Computed values

formula  theory  remark  valence-band edge of the film above that of the substrate [eV]  conduction-band edge of the film above that of the substrate [eV]
InGaAs2(001) (P-4m2) [zincblende (100)]/CdGeAs2(100) (I-42d) interface, fit 4  r2SCAN+rVV10 with dielectric-dependent hybrid r2SCAN band edges  not checked against measurements  -0.01  0.12